crystal	case	method	widest C–Ir–H angle [degrees]
gaseous IrH(CO)4	name: tetracarbonylhydridoiridium	ωB97X-D3(BJ)	180